Computed values

crystal; case; method; Si-Br distance (breaking bond) [Å]; Si-Br Mayer bond order (breaking bond); Al-H distance (breaking bond) [Å]; Al-H Mayer bond order (breaking bond); Si-H distance (forming bond) [Å]; Si-H Mayer bond order (forming bond)
saddle point for the gas-phase SiHBr3 + AlH3 → SiH2Br2 + AlH2Br ligand-exchange reaction; singlet path; ωB97X-D3(BJ); 2.56; 0.60; 1.71; 0.37; 1.62; 0.55